Relaxed structures from a DFT study of interstitial Li in ScAl7N8 (Cm)

They can include metastable forms and reference structures, such as a clean host or a free molecule. Learned potentials proposed many of the starting structures, and made any amorphous part.

A periodic cell (Al28LiN32Sc4, net moment 1 μB), relaxed in HSE06:
65
Lattice="-5.0116 6.3218 5.4805 5.0116 6.3218 -5.4805 -5.0257 6.3218 -5.484" pbc="T T T"
Al 0.051 11.076 -8.226
N -0.667 9.485 -7.433
N -0.526 12.649 -7.341
Al -2.439 12.651 -7.334
Al -2.602 9.483 -7.226
Al -4.914 15.649 -5.584
N -2.954 6.329 -5.486
N 1.962 6.364 -5.512
Al -5.019 9.498 -5.45
Sc -0.003 9.474 -5.488
N 2.066 9.486 -5.514
N -2.9 12.616 -5.503
Al -0.016 12.626 -5.485
N -2.962 15.828 -5.489
Al 0.007 6.345 -5.448
N -3.063 9.477 -5.423
Al 2.562 7.931 -4.568
Al -2.455 14.204 -4.584
N -0.576 7.829 -4.472
Al -2.46 7.884 -4.516
N -5.593 7.969 -4.535
N -5.598 11.008 -4.525
Al -2.471 11.075 -4.531
N -0.587 11.138 -4.521
N -5.625 17.236 -4.523
N -5.71 14.309 -4.422
Li -6.438 15.803 -3.676
N -3.08 4.717 -2.756
N 1.956 4.735 -2.753
Al 0.028 4.751 -2.75
Al -4.991 7.926 -2.766
N 1.974 7.89 -2.771
Al -4.999 11.055 -2.769
Al 0.025 11.099 -2.765
N -3.078 14.239 -2.762
N -3.087 7.916 -2.721
Al 0.051 7.885 -2.654
N -3.094 11.063 -2.73
Al -4.974 14.189 -2.71
N -0.66 6.277 -1.974
N -5.63 9.486 -1.97
Al -2.43 3.162 -1.853
Al -2.518 6.307 -1.87
Al -7.511 9.482 -1.88
N -0.562 9.544 -1.883
Al -2.506 12.652 -1.877
N -0.624 12.653 -1.942
N -0.514 3.158 -1.837
Al -2.45 9.497 -1.834
Al -7.46 12.644 -1.835
N -5.549 12.632 -1.81
Sc 0.039 6.428 -0.072
N -3.081 6.276 -0.029
Sc -5.047 9.484 -0.03
N -2.964 9.477 0.018
Sc 0.005 12.601 -0.013
Al -2.445 4.725 0.918
Al -2.575 7.811 0.895
Al -7.455 11.086 0.924
Al -2.537 11.134 0.863
N -5.575 7.808 0.969
N -5.568 11.156 0.967
N -3.07 4.764 2.733
Al -4.991 7.887 2.74
N -3.082 7.904 2.756

A periodic cell (Al28LiN32Sc4, charge -1), relaxed in HSE06:
65
Lattice="-5.0116 6.3218 5.4805 5.0116 6.3218 -5.4805 -5.0257 6.3218 -5.484" pbc="T T T"
Al 0.03 11.042 -8.194
N -0.646 9.501 -7.357
Al -2.55 9.453 -7.308
N -0.487 12.639 -7.282
Al -2.427 12.599 -7.226
N -3.35 9.283 -5.59
N 2.094 9.434 -5.486
N -2.949 6.318 -5.441
Al 0.034 6.338 -5.429
N 1.975 6.303 -5.432
Sc -0.137 9.645 -5.352
N -3.001 12.565 -5.406
Al -4.954 15.811 -5.423
N -3.015 15.788 -5.422
Al -2.458 7.93 -4.551
Al -2.719 10.749 -4.58
N -0.555 7.824 -4.487
N -5.671 7.926 -4.459
Al 2.501 7.904 -4.507
N -5.69 10.952 -4.471
Al -2.534 14.197 -4.539
N -5.569 17.322 -4.492
N 0.398 11.361 -4.421
N -5.525 14.344 -4.441
Li -1.189 12.281 -3.919
N -3.073 4.734 -2.719
Al 0.052 4.737 -2.744
N 1.961 4.734 -2.715
Al -4.969 7.904 -2.745
N -3.059 7.929 -2.749
Al 0.069 7.875 -2.726
N 1.966 7.858 -2.665
Al -5.084 11.036 -2.707
N -3.188 11.049 -2.684
N -3.074 14.217 -2.71
Al -4.974 14.268 -2.668
Al 0.248 11.027 -2.628
N -0.548 6.3 -1.964
N -0.661 12.587 -1.985
N -0.581 3.142 -1.893
Al -2.411 6.347 -1.923
N -5.591 9.426 -1.879
Al -2.403 9.51 -1.87
Al -2.479 3.148 -1.815
Al -7.455 9.423 -1.771
N -0.466 9.469 -1.788
Al -2.585 12.614 -1.799
Al -7.408 12.658 -1.766
N -5.522 12.675 -1.786
Al -4.67 6.431 -0.084
N -2.767 6.477 -0.095
Sc 0.008 0.023 -0.02
Al -0.203 3.111 0.006
Sc -0.098 6.297 0.031
Sc -4.973 9.468 0.032
N -2.903 9.51 -0.003
Al -2.361 7.979 0.945
Al -2.675 4.76 0.975
N -5.609 7.751 0.959
Al -7.466 11.074 0.954
N -5.583 11.141 0.976
Al -2.432 11.059 0.96
Al -4.97 7.873 2.737
N -3.06 7.859 2.726
N -2.891 4.72 2.96

A periodic cell (Al28LiN32Sc4, net moment 1 μB), relaxed in HSE06 with forces of up to 0.17 eV/Å left:
65
Lattice="-5.0116 6.3218 5.4805 5.0116 6.3218 -5.4805 -5.0257 6.3218 -5.484" pbc="T T T"
Al 0.043 11.102 -8.187
N -0.671 9.501 -7.439
Al -2.448 12.655 -7.32
N -0.536 12.661 -7.302
Al -2.604 9.493 -7.224
N -2.999 6.331 -5.478
Sc 4.975 6.332 -5.474
N 2.028 6.427 -5.488
Sc -0.005 9.461 -5.494
N 2.065 9.505 -5.472
N -2.936 12.653 -5.484
Al -4.954 15.809 -5.517
N -3.033 15.816 -5.47
Al -5.001 9.505 -5.4
N -3.049 9.488 -5.414
Sc -5.002 12.657 -5.438
N -0.575 7.785 -4.52
Al -2.459 7.871 -4.518
N -5.587 8.001 -4.478
Al 2.57 7.962 -4.52
Al -2.451 11.089 -4.524
N -0.572 11.139 -4.518
Al -2.424 14.23 -4.55
N -5.617 14.341 -4.48
N -5.631 17.283 -4.489
N -5.58 11.001 -4.438
Li -6.463 15.819 -3.679
Al 0.024 7.873 -2.754
Al 0.032 11.095 -2.753
N -3.091 4.735 -2.7
N 1.944 4.747 -2.748
Al 0.014 4.772 -2.699
Al -4.983 7.934 -2.719
N -3.067 7.918 -2.703
N 1.928 7.892 -2.727
N -3.036 11.066 -2.726
Al -4.952 14.222 -2.713
N -3.056 14.262 -2.734
Al -4.956 11.05 -2.626
N -0.61 6.339 -1.879
Al -7.533 9.488 -1.852
N -5.674 9.461 -1.945
Al -2.486 12.666 -1.857
N -0.603 12.658 -1.942
Al -2.419 3.175 -1.809
N -0.501 3.169 -1.781
Al -2.496 6.323 -1.833
Al -2.423 9.495 -1.806
N -0.505 9.488 -1.849
Al -7.471 12.663 -1.82
N -5.574 12.693 -1.839
Al -5.007 6.335 0.028
N -3.051 6.272 0.004
N -2.866 9.445 0.045
Sc -4.989 9.617 -0.039
Al -4.965 12.55 -0.01
Al -2.574 11.148 0.841
Al -2.539 7.811 0.898
Al -2.442 4.723 0.967
N -5.557 7.844 0.975
Al -7.509 11.093 0.963
N -5.67 11.178 1.079
Al -4.981 7.908 2.735
N -3.065 7.922 2.748
N -3.077 4.771 2.762

A periodic cell (Al28LiN32Sc4, charge +1), relaxed in DD-RSH-CAM with forces of up to 0.26 eV/Å left:
65
Lattice="-5.0116 6.3218 5.4805 5.0116 6.3218 -5.4805 -5.0257 6.3218 -5.484" pbc="T T T"
Al 0.058 11.099 -8.188
N -0.66 9.493 -7.433
Al -2.439 12.657 -7.303
N -0.527 12.661 -7.297
Al -2.599 9.492 -7.217
Sc -5.018 6.324 -5.471
N -2.953 6.334 -5.473
Al 0.002 6.347 -5.451
N 1.96 6.375 -5.48
Sc -0.005 9.493 -5.488
N 2.064 9.494 -5.484
Sc -5.018 12.661 -5.47
N -2.953 12.653 -5.474
Al -4.946 15.816 -5.504
N -3.021 15.815 -5.469
Al -5.016 9.492 -5.426
N -3.063 9.493 -5.415
N -0.593 7.835 -4.494
Al -2.472 7.897 -4.509
Al 2.551 7.944 -4.53
N -5.606 7.989 -4.487
N -5.606 10.996 -4.489
Al -2.471 11.09 -4.511
N -0.592 11.151 -4.494
Al -2.449 14.219 -4.538
N -5.632 14.343 -4.482
N -5.634 17.287 -4.481
Li -6.458 15.816 -3.657
N -3.065 4.737 -2.727
Al 0.032 4.773 -2.726
N 1.956 4.751 -2.727
Al -4.986 7.937 -2.727
N -3.075 7.925 -2.7
Al 0.033 7.892 -2.738
N 1.941 7.897 -2.722
Al -4.987 11.05 -2.727
N -3.076 11.065 -2.702
Al 0.033 11.095 -2.739
Al -4.954 14.21 -2.708
N -3.065 14.249 -2.729
N -0.612 6.334 -1.919
Al -7.516 9.493 -1.851
N -5.634 9.493 -1.928
N -0.612 12.652 -1.918
Al -2.42 3.171 -1.822
N -0.503 3.172 -1.812
Al -2.497 6.326 -1.845
Al -2.425 9.496 -1.811
N -0.511 9.494 -1.828
N -5.54 12.647 -1.817
Al -7.451 12.651 -1.822
Al -2.497 12.662 -1.844
Al -5.009 6.318 0.031
N -3.052 6.291 -0.002
Sc -5.017 9.494 0.004
N -2.934 9.492 0.039
Al -2.542 7.831 0.899
Al -7.461 11.089 0.944
Al -2.544 11.155 0.899
Al -2.461 4.724 0.95
N -5.578 7.82 0.991
N -5.579 11.168 0.99
N -3.07 4.767 2.758
Al -4.98 7.891 2.756
N -3.057 7.912 2.754

A periodic cell (Al28LiN32Sc4, net moment 1 μB), relaxed in DD-RSH-CAM with forces of up to 0.13 eV/Å left:
65
Lattice="-5.0116 6.3218 5.4805 5.0116 6.3218 -5.4805 -5.0257 6.3218 -5.484" pbc="T T T"
Al 0.05 11.076 -8.225
N -0.667 9.485 -7.434
N -0.526 12.649 -7.339
Al -2.438 12.651 -7.332
Al -2.601 9.482 -7.23
Al -4.915 15.65 -5.586
N -2.954 6.328 -5.485
N 1.964 6.361 -5.51
Sc -0.003 9.474 -5.489
N 2.066 9.485 -5.513
N -2.902 12.616 -5.501
Al -0.015 12.628 -5.482
N -2.96 15.828 -5.488
Al 0.006 6.343 -5.446
Al -5.019 9.498 -5.45
N -3.061 9.478 -5.426
Al 2.564 7.931 -4.567
Al -2.454 14.203 -4.583
N -0.577 7.827 -4.473
Al -2.458 7.882 -4.517
N -5.593 7.971 -4.534
N -5.599 11.009 -4.527
Al -2.469 11.076 -4.532
N -0.587 11.14 -4.522
N -5.626 17.237 -4.52
N -5.709 14.309 -4.42
Li -6.432 15.803 -3.676
N -3.081 4.719 -2.755
N 1.954 4.735 -2.752
Al 0.026 4.753 -2.751
Al -4.991 7.928 -2.767
N 1.974 7.889 -2.773
Al -4.999 11.053 -2.771
Al 0.024 11.101 -2.768
N -3.08 14.238 -2.76
N -3.088 7.916 -2.722
Al 0.051 7.884 -2.655
N -3.096 11.063 -2.733
Al -4.976 14.189 -2.709
N -0.661 6.276 -1.972
N -5.631 9.486 -1.971
Al -2.43 3.162 -1.852
Al -2.517 6.307 -1.87
Al -7.511 9.481 -1.881
N -0.564 9.546 -1.886
Al -2.506 12.65 -1.877
N -0.625 12.653 -1.943
N -0.516 3.157 -1.838
Al -2.449 9.497 -1.836
Al -7.458 12.643 -1.834
N -5.549 12.632 -1.81
Sc 0.039 6.429 -0.07
N -3.078 6.279 -0.027
Sc -5.047 9.485 -0.029
N -2.963 9.477 0.017
Sc 0.004 12.602 -0.013
Al -2.444 4.724 0.918
Al -2.571 7.814 0.897
Al -7.454 11.087 0.925
Al -2.534 11.131 0.866
N -5.577 7.808 0.97
N -5.569 11.156 0.968
N -3.072 4.763 2.733
Al -4.993 7.885 2.739
N -3.084 7.903 2.756

A periodic cell (Al28LiN32Sc4, charge -1), relaxed in DD-RSH-CAM with forces of up to 0.13 eV/Å left:
65
Lattice="-5.0116 6.3218 5.4805 5.0116 6.3218 -5.4805 -5.0257 6.3218 -5.484" pbc="T T T"
Al 0.029 11.041 -8.194
N -0.645 9.501 -7.358
Al -2.551 9.455 -7.307
N -0.485 12.64 -7.282
Al -2.426 12.601 -7.227
N -3.348 9.287 -5.586
N 2.095 9.433 -5.487
N -2.949 6.318 -5.441
Al 0.034 6.337 -5.428
N 1.976 6.303 -5.434
Sc -0.126 9.642 -5.354
N -3.004 12.571 -5.409
Al -4.954 15.81 -5.42
N -3.014 15.788 -5.42
Al -2.459 7.929 -4.55
Al -2.725 10.754 -4.579
N -0.555 7.823 -4.488
N -5.67 7.926 -4.46
Al 2.506 7.903 -4.509
N -5.688 10.951 -4.471
Al -2.531 14.197 -4.538
N -5.57 17.32 -4.491
N 0.404 11.357 -4.422
N -5.529 14.345 -4.441
Li -1.182 12.28 -3.92
N -3.074 4.734 -2.718
Al 0.049 4.74 -2.744
N 1.958 4.735 -2.715
Al -4.971 7.906 -2.746
N -3.061 7.929 -2.749
Al 0.068 7.873 -2.728
N 1.965 7.86 -2.667
Al -5.086 11.033 -2.707
N -3.191 11.048 -2.682
N -3.076 14.216 -2.711
Al -4.976 14.268 -2.67
Al 0.249 11.028 -2.632
N -0.553 6.301 -1.965
N -0.66 12.587 -1.987
N -0.581 3.142 -1.892
Al -2.414 6.349 -1.921
N -5.596 9.426 -1.88
Al -2.401 9.51 -1.869
Al -2.475 3.147 -1.816
Al -7.457 9.425 -1.772
N -0.465 9.469 -1.787
Al -2.585 12.613 -1.801
Al -7.407 12.656 -1.765
N -5.524 12.674 -1.786
Al -4.669 6.426 -0.081
N -2.769 6.479 -0.094
Al -0.199 3.11 0.008
Sc -0.102 6.3 0.03
Sc -4.973 9.468 0.03
N -2.904 9.509 -0.002
Al -2.362 7.98 0.945
Al -2.674 4.759 0.976
N -5.607 7.749 0.961
Al -7.464 11.075 0.955
N -5.583 11.141 0.977
Al -2.432 11.057 0.96
Al -4.969 7.872 2.737
N -3.059 7.86 2.728
N -2.894 4.721 2.961
Sc -5.003 6.342 5.461

A periodic cell (Al28LiN32Sc4, net moment 1 μB), relaxed in DD-RSH-CAM with forces of up to 0.12 eV/Å left:
65
Lattice="-5.0116 6.3218 5.4805 5.0116 6.3218 -5.4805 -5.0257 6.3218 -5.484" pbc="T T T"
Al 0.045 11.101 -8.186
N -0.671 9.503 -7.442
Al -2.445 12.657 -7.314
N -0.535 12.659 -7.304
Al -2.604 9.494 -7.227
N -2.993 6.327 -5.477
Sc 4.98 6.331 -5.477
N 2.034 6.422 -5.487
Sc -0.006 9.462 -5.495
N 2.066 9.503 -5.474
N -2.94 12.657 -5.481
Al -4.957 15.811 -5.518
N -3.042 15.816 -5.471
Al -4.999 9.502 -5.398
N -3.044 9.488 -5.416
Sc -5.005 12.655 -5.437
N -0.576 7.785 -4.517
Al -2.458 7.869 -4.519
N -5.588 7.999 -4.479
Al 2.57 7.961 -4.521
Al -2.451 11.092 -4.524
N -0.574 11.14 -4.517
Al -2.426 14.234 -4.55
N -5.621 14.346 -4.482
N -5.628 17.284 -4.487
N -5.585 10.997 -4.439
Li -6.452 15.823 -3.68
Al 0.026 7.869 -2.753
Al 0.033 11.095 -2.754
N -3.089 4.738 -2.702
Al 0.012 4.772 -2.7
N 1.943 4.75 -2.743
Al -4.985 7.933 -2.722
N -3.069 7.92 -2.703
N 1.929 7.891 -2.726
N -3.034 11.065 -2.729
Al -4.955 14.225 -2.717
N -3.06 14.259 -2.733
Al -4.957 11.05 -2.62
N -0.612 6.337 -1.881
N -5.676 9.453 -1.944
Al -2.485 12.664 -1.859
N -0.603 12.658 -1.944
Al -2.419 3.175 -1.811
N -0.504 3.171 -1.78
Al -2.496 6.325 -1.832
Al -7.532 9.485 -1.85
Al -2.422 9.496 -1.805
N -0.508 9.488 -1.849
Al -7.471 12.664 -1.823
N -5.579 12.702 -1.845
Al -5.008 6.332 0.029
N -3.048 6.281 0.007
Sc -4.987 9.6 -0.036
Al -4.968 12.551 -0.017
N -2.875 9.455 0.051
Al -2.538 7.819 0.902
Al -2.56 11.154 0.854
Al -2.445 4.722 0.967
N -5.562 7.843 0.974
Al -7.502 11.088 0.961
N -5.663 11.167 1.075
Al -4.983 7.907 2.736
N -3.069 7.924 2.748
N -3.077 4.768 2.762
